First-principles data

PBEsol run on CdSnPAs in R3m, -0.8% uniaxial strain along [0001] finished: mean transverse strain = 0.220 %
r²SCAN run on Sr3HfTi2O9 in P4/mmm, -1.2% uniaxial strain along [001] finished: mean transverse strain = 0.257 %
PBE run on scandium gallium zinc oxide (ScGaZnO₄) in R3m, #160, -1.5% uniaxial strain along [11-20] finished: mean transverse strain = 0.492 %
PBE run on cobalt zirconium phosphide (CoZrP₂) in P4/nmm, #129, +1% uniaxial strain along [001] finished: mean transverse strain = -0.264 %
PBE run on EuCo2Al9 in P6/mmm, +1.5% uniaxial strain along [1-100] finished: mean transverse strain = -0.388 %
PBEsol run on scandium aluminum carbide (ScAl₃C₃) in P6₃/mmc, #194, +0.5% uniaxial strain along [0001] finished: mean transverse strain = -0.073 %
PBE run on ordered Sc₀.₇₅In₀.₂₅N in R3̄m, #166, +1.2% uniaxial strain along [1-100] finished: mean transverse strain = -0.246 %
PBEsol run on LuFe6Ge3Si3 in P-6m2, +0.8% uniaxial strain along [0001] finished: mean transverse strain = -0.171 %
PBEsol run on magnesium copper tin telluride (MgCu₂SnTe₄) in I4̄, #82, -0.5% uniaxial strain along [001] finished: mean transverse strain = 0.197 %
PBE run on ordered Mg₀.₅Zn₀.₅O in P3m1, #156, -1.5% uniaxial strain along [11-20] finished: mean transverse strain = 0.518 %
PBEsol run on TiSiC₂ in R3m, #160, +0.8% uniaxial strain along [11-20] finished: mean transverse strain = -0.194 %
PBEsol run on ordered CdS₀.₅Se₀.₅ in P4/mmm, #123, +1.6% uniaxial strain along [001] finished: mean transverse strain = -0.386 %
PBEsol run on Pb2ZrTiO6 in R3m, -3% uniaxial strain along [0001] finished: mean transverse strain = 0.735 %
PBE run on scandium bismuth aluminum oxide (ScBiAl₂O₆) in R3, #146, +1.6% uniaxial strain along [1-100] finished: mean transverse strain = -0.444 %
PBE+D3(BJ) run on ordered AlTe₀.₂₅Se₀.₂₅S₀.₅ in P3m1, #156, +0.75% uniaxial strain along [1-100] finished: mean transverse strain = -0.168 %
PBE+D3(BJ) run on 1T-platinum diselenide, -2% uniaxial strain along [1-100] finished: mean transverse strain = 0.819 %